First-principles data

With r²SCAN molecular dynamics, we obtain for the recoil ejection of H from the surface of Si0.5Ge0.5(100)-(2×1) with one H on each dimer atom, then O added at 13.1 per nm² (single trajectory, topmost H bonded to 1 surface O atom and given 6.822 eV of kinetic energy along the outward normal, 1.22 nm² supercell, T = 0 K) an increase in potential energy at t = 1.53 fs of 1.17 eV, an increase in potential energy at t = 3.34 fs of 3.38 eV, an increase in potential energy at t = 6.22 fs of 4.84 eV and an increase in potential energy at t = 12.96 fs of 5.18 eV. Calculations on the gas-phase protolysis Pt(CH3)(cod)(OH) + H2O → Pt(cod)(OH)2 + CH4 (cod: 1,5-cyclooctadiene) with ωB97M-V//ωB97X-D3(BJ) (remark: this method missed its lab check on activation energies) yield an enthalpy barrier at 298 K with respect to the free reactants on the singlet potential energy surface of 165.6 kJ/mol. With DD-PBE0 on HSE06 geometries, we obtain for Tc substituting for Si in 4H-SiC (4H polytype, charge 0, spin 1/2, on the quasi-cubic site of Si, about C1 symmetry, nucleus: Si with 4 C at 1.88 to 1.90 Å, 3.04 Å from the atom with the most spin) (remark: the isotropic part lacks core polarization) an A_iso(²⁹Si) of -20.9 MHz and a ²⁹Si dipolar hyperfine coupling T (A∥ = a_iso + 2T) of -1.84 MHz. Calculations on a Ga atom (bonded to 4 O; 3.99 Å from the defect) at an O vacancy with one H 4.1 Å away (charge -1; as H on metal; the missing O was bonded to 1 In and 2 Ga; the metals nearest to the vacant site are In at 1.6 Å, In at 1.6 Å, In at 2.9 Å, In at 3.2 Å and Ga at 3.5 Å) in amorphous In-Ga-O with In:Ga = 2:1 with HSE06 on r²SCAN geometries (remark: such values missed their lab check; a learned potential made the glass; metals trap two of the electrons, and in HSE06 such forms are almost never as stable as charge +1) yield a ⁷¹Ga C_Q of -22.2 MHz. With DD-RSH-CAM, we obtain for Re on Al's site in In3AlAs4 [P-43m] (an ordered alloy) a lowest thermodynamically stable charge state of 0.00 e. With harmonic transition-state theory on RPBE//rev-vdW-DF2, we obtain for the dissociation of cyclo[C(CH3)(SiI2)CHCHCHCH]* into cyclo[C(CH3)(SiI)CHCHCHCH]* and I* on Sc/Si-terminated ScSi(010) (c < a < b setting) (remark: further bonds break past the saddle) a log10 of the reverse reaction rate per site in s⁻¹ at unit coverages and 300 °C of 8.3. With r²SCAN+rVV10, we obtain for one Re atom on a free-standing trigonal-prismatic (1H) WS2 monolayer with two adjacent S top-bottom pairs missing (remark: this method missed its lab check; at its deepest site the atom has taken the place of one W, which it pushed off) an E_sheet + E_free atom − E_sheet+atom at the most stable site of 5.25 eV, an adsorption energy at the most stable site relative to bulk Re, negative if more stable than the bulk of 2.71 eV and an energy of the lowest-energy site referenced to the adatom on the pristine sheet of -4.10 eV. Calculations on an added Tl atom in a-Al2O3 (averaged over the lowest-energy site in each cell) with r2SCAN (remark: not checked against measurements; a learned potential made the glass; charge or spin leaves the guest in some cells) yield a (+1/0) thermodynamic transition level above the valence band edge of 4.01 eV. Calculations on an O atom (bonded to 2 In and 1 Ga; 2.81 Å from the defect) at interstitial H (charge -1; as a hydroxyl; nearest metals Ga at 2.5 Å, In at 2.7 Å, In at 2.9 Å, In at 2.9 Å and In at 3.0 Å) in amorphous phase of In-Ga-Zn-O with 3:2:1 cation stoichiometry with HSE06 on r²SCAN geometries (remark: such values missed their lab check; a learned potential made the glass; it may ionize in a larger cell; metals trap two of the electrons, and in HSE06 such forms are almost never as stable as charge +1; includes a lasting rearrangement of the glass) yield a C_Q(¹⁷O) of 5.71 MHz. Calculations on a free-standing (210) film of 8 cation layers cut from antipolar orthorhombic (Pbca) Hf0.5Zr0.5O2 (indexed on a 10.0 × 5.2 × 5.1 Å cell, Hf and Zr in alternate planes, with 3 H2O taken up on each face per 73 Å² cell) with r²SCAN+rVV10 (remark: not checked against measurements; sensitive to the arrangement of H) yield a cation interlayer distance d_1,2, counted from the higher-vacuum-level face of 1.519 Å, a cation interlayer distance d_2,3, counted from the higher-vacuum-level face of 2.084 Å, a cation interlayer distance d_3,4, counted from the higher-vacuum-level face of 1.552 Å, a cation interlayer distance d_4,5, counted from the higher-vacuum-level face of 2.071 Å, a cation interlayer distance d_5,6, counted from the higher-vacuum-level face of 1.551 Å and a cation interlayer distance d_6,7, counted from the higher-vacuum-level face of 2.084 Å. Calculations on gaseous RuO4 (name: ruthenium tetroxide) with binary-encounter-Bethe (BEB) theory on G0W0 levels//ωB97X-D3(BJ) (remark: not checked against measurements) yield a σ_ion (total, electron impact, 15 eV) of 0.578 Å², a σ_ion (total, electron impact, 20 eV) of 2.33 Å², a σ_ion (total, electron impact, 30 eV) of 5.35 Å², a σ_ion (total, electron impact, 50 eV) of 8.49 Å², a σ_ion (total, electron impact, 70 eV) of 9.62 Å² and a σ_ion (total, electron impact, 100 eV) of 10.0 Å². With rev-vdW-DF2, we obtain for the reaction Al(CH3)2Cl* → Al(CH3)Cl* + CH3* on Al-terminated θ-CuAl2(001) precovered with 2.2 Me-amd per nm² (1.83 nm² cell, Me-amd: N,N'-dimethylacetamidinate) (remark: the layer has a lower arrangement that the search missed; the barrier may be too high, as the path starts above the reactants' lowest state; counts from the reactant's rearranged layer; the top may be too high, as its layer is in a higher form than the reactant's) a stretched Al-C bond length in the TS geometry (bond breaking) of 2.66 Å, a magnitude of the TS imaginary frequency with the slab atoms held fixed of 95 cm^-1, a Bader charge on the adsorbate in the transition state (net) of -0.67 e and a ZPVE correction to the forward barrier height of -0.02 eV. Calculations on the aqueous Si-N bond scission in Si(SiH3)3-NHSiH3, a silicon-rich nitride cluster, by the OH⁻ anion (3 extra explicit H2O, [etchant] = 1 M, associative pathway) with r²SCAN-D4/SMD//B3LYP-D4 (remark: this method missed its lab check; the change with temperature is unreliable; ωB97M-V's Si-N barriers are far below those from measured etch rates) yield a log10(k_Eyring/s⁻¹) per bond at 80 °C with 1 mol/L etchant of 2.7. With RPBE//rev-vdW-DF2, we obtain for adsorbed Al(CH2CHCH2) on Al-terminated NiAl(100) (remark: the same calculation in rev-vdW-DF2 missed its lab check; some starts fell apart, so it may be short-lived) a formation energy E_f with respect to solid aluminum and gaseous CH4 and H2 of 2.77 eV. Calculations on the band of the C-H stretch of CH3 bonded to N (mixed with the antisymmetric C-H stretch of CH3 bonded to N; the 3rd highest in wavenumber of 7 such; one mode per cell) at the reacting site after the step Ta(NMe2)5 → Ta(NMe2)4* + NMe2* on bare Ru(0001) (1.0 nm² cell) with r²SCAN+rVV10 (remark: such values missed their lab check in r2SCAN+rVV10; the product may have lower forms) yield a ν̃_harm of 3021 cm^-1 and an anharmonic frequency (Morse estimate) of 2882 cm^-1. Calculations on an O atom (bonded to 2 Ga and 1 Zn; 3.71 Å from the defect) at interstitial H (charge +1; as a hydroxyl; nearest metals Ga at 2.3 Å, Zn at 2.5 Å, Zn at 2.5 Å, Ga at 2.9 Å and Ga at 3.1 Å) in amorphous Ga-Zn-O with Ga:Zn = 2:1 with r2SCAN (remark: not checked against measurements; a learned potential made the glass; without the cell's charged background, about 0.2 eV higher per unit of positive charge; with the core hole its sign may differ) yield an initial-state ΔBE(O 1s) vs. the O mean in the defect-free film of 0.09 eV and an O 1s binding energy shift without final-state effects, relative to the same atom in the absence of the defect of 0.20 eV.